Ru(EtCp)2 adsorbed on bare Ti(0001), associative (non-dissociative) adsorption at 0.84 nm⁻² by r2SCAN+rVV10 (remark: partly dissociated, with a bond stretched by over 18%; may include a change of the slab's magnetic state; the slab's magnetism is unchecked; the slab's magnetism is probably much exaggerated; at best metastable, as a reacted form is lower in r2SCAN+rVV10) → d_min(Ru_ads-Ti_surf) 2.61 Å, d_min(C_ads-Ti_surf) 2.08 Å, d_min(H_ads-Ti_surf) 1.99 Å, largest change in ruthenium-carbon bond length on adsorption 0.930 Å, largest change in C-C bond length on adsorption 0.139 Å, largest change in carbon-hydrogen bond length on adsorption 0.077 Å